First-principles data

r2SCAN+rVV10 run on model ruthenium native oxide, disordered RuO2 on Ru(0001), OH density 3.8 per nm², reaction O-H* + MoF6 → O-MoF5* + HF, 1.57 nm² cell (remark: this method missed its lab check on barriers; a higher saddle may lie on the way; a structure isn't fully relaxed; one patch of a glass that a learned potential made; the reference surface relaxed to a lower form) finished: activation energy from the adsorbed state = 0.50 eV, transition-state energy relative to the separated reactants = -1.09 eV
r²SCAN run on tetragonal lead titanate, iron in an interstitial position (remark: this charge state isn't settled) finished: nearest-neighbour Fe–O distance, charge state +4 = 1.80 Å, nearest-neighbour Fe–O distance, charge state +3 = 1.81 Å, nearest-neighbour Fe–O distance, charge state +2 = 1.87 Å, nearest-neighbour Fe–O distance, charge state +1 = 1.88 Å, nearest-neighbour Fe–O distance, charge state 0 = 1.94 Å
HSE06 ΔSCF on r2SCAN+rVV10 geometries run on (101)-oriented α-cristobalite SiO2 with a single-silanol surface concentration of 4.9 × 10¹⁴ cm⁻², N atom (in C10H24N3W; bonded to C and W; one of 2 alike) of the adsorbed product of the step O-H* + W(NtBu)2(NMe2)2 → O-W(NtBu)2(NMe2)* + HNMe2, coverage 0.61 per nm² (remark: its lab check passed, but had no case like this; the product may have lower forms) finished: N 1s XPS peak position on a binding-energy scale zeroed at the adsorbate-free surface's vacuum level and calibrated with one measured line = 402.75 eV
rev-vdW-DF2//r2SCAN+rVV10 run on clean ruthenium (0001) surface, RuO4 adsorbed on a full inhibitor layer of thiophene (bound by thiophene → C4H4S*; 2.5 per nm²), 1.57 nm² cell (remark: not checked against measurements) finished: ΔE_ads for the molecularly adsorbed state (negative = stable) = -2.57 eV
HSE06 ΔSCF on r2SCAN+rVV10 geometries run on amorphous Si3N4 bearing 4.3 NH2 groups and 4.3 NH groups per square nanometer, Br atom (in Br3Hf; bonded to Hf; accepting an H bond from N; one of 2 alike) of reacted HfBr4 (split into Br3Hf (on N) and Br (on Si)), coverage 0.86 per nm² (remark: not checked against measurements; one small patch, and a learned potential made the glass; the surface is metastable, as it has a lower form; other products may be lower) finished: Br 3d5/2 XPS chemical shift referenced to the Br atom bonded to Hf in the free HfBr4 molecule = -2.84 eV
DD-RSH-CAM run on CuAu-ordered GaAlAs2, iridium replacing aluminum, an ordered alloy (remark: a lower state may be missing) finished: ZPL (e⁻ capture at q = +1) = 1.35 eV, relaxation energy for electron capture in charge state +1 = 0.26 eV, avg. phonon energy (e⁻ capture at q = +1) = 21 meV, lower bound on the electron–phonon coupling strength (Huang–Rhys S) for electron capture at defect charge +1 = 12.5, classical barrier height Eb for radiationless electron capture at defect charge +1 = 1.16 eV, photoluminescence peak energy for radiative recombination of a conduction-band electron with the defect in charge state +1 = 1.09 eV
transition-state theory on rev-vdW-DF2//r2SCAN+rVV10 run on clean copper (111) surface, reaction C5HF6O2* + H2 → Hhfac + H* at a full inhibitor layer of hexafluoroacetylacetone (enol) (bound by Hhfac → C5HO2F6* + ½ H2; 2.7 per nm²), 1.48 nm² cell, gas at 10 Pa (remark: r2SCAN+rVV10 missed its lab check on layers' densities and losses; a lower path may exist) finished: log10 of the site-normalised net rate (s⁻¹) at 150 °C, parallel reactions not considered = -4.2, log10 of the site-normalised net rate (s⁻¹) at 250 °C, parallel reactions not considered = -2.9, log10 of the site-normalised net rate (s⁻¹) at 350 °C, parallel reactions not considered = -2.0, log10 of the site-normalised net rate (s⁻¹) at 450 °C, parallel reactions not considered = -1.4
rev-vdW-DF2//r2SCAN+rVV10 run on clean molybdenum (110) surface, reaction Mo(cht)(CO)3 → Mo(cht)(CO)2* + CO* (Mo(cht)(CO)3 = tricarbonyl(cycloheptatriene)molybdenum) at a full inhibitor layer of (dimethylamino)trimethylsilane (bound by SiMe3(NMe2) → SiC5H14N* + ½ H2; 2.0 per nm²), less one molecule per cell,, 1.54 nm² cell (remark: not checked against measurements; from a constrained structure, not a true saddle) finished: transition-state energy relative to the separated reactants = -5.22 eV, activation energy from the adsorbed state = -0.04 eV, transition-state energy difference between the inhibited and uninhibited surfaces (inhibited − uninhibited, each at its best site) = -0.28 eV
PBE0-D3(BJ)/SMD//B3LYP-D4 run on aqueous cleavage of the Si-O bond of Si(CH3)3-OSi(OH)3 (a cluster model of a silylated oxide or low-k film) by NH2OH (by its O), 3 further explicit waters, etchant at 1 mol/L, direct path with no adduct (remark: this method missed its lab check; a lower path may exist) finished: Gibbs free energy barrier at 25 °C (largest rise from the reactants or any preceding minimum) = 121.4 kJ mol⁻¹, decadic logarithm of the Eyring–Polanyi rate per bond in s⁻¹ at 25 °C with etchant at 1 mol dm⁻³ = -8.5
PBE0-D3(BJ)//ωB97X-D3(BJ) run on gas-phase dissociative electron attachment e⁻ + Ta(NtBu)Br2 → TaBr2⁻ + NtBu (remark: not checked against measurements; a ground state's spin is unsure) finished: thermodynamic energy threshold E_thr at 0 K = 4.55 eV
HSE06 on r2SCAN geometries run on amorphous indium-gallium oxide (1:1 In:Ga), Ga atom (bonded to 5 O; 3.42 Å from the defect) at an O vacancy holding two H (charge +2; as one H on metal and a hydroxyl; the missing O was bonded to 1 In and 2 Ga; nearest metals In at 2.0 Å, Ga at 2.2 Å, Ga at 2.2 Å, Ga at 3.2 Å and In at 3.3 Å) (remark: such values missed their lab check; a learned potential made the glass; the structure isn't a minimum in HSE06) finished: ⁷¹Ga quadrupolar coupling constant C_Q = -15.6 MHz
PBE0-D3(BJ)/SMD//B3LYP-D4 run on wet-etch reaction in which aqueous HF2⁻ breaks the Si-Si bond of silicon modeled as a Si(SiH3)F2-SiH3 cluster, 3 further explicit waters, etchant at 1 mol/L, associative path (remark: this method missed its lab check; in ωB97M-V/SMD it lies below a neighboring minimum, so is no barrier from that side; the vibrations don't confirm a saddle) finished: Gibbs free energy of the first transition state (Si-F bond formation) relative to the separated reactants at 25 °C = 23.9 kJ mol⁻¹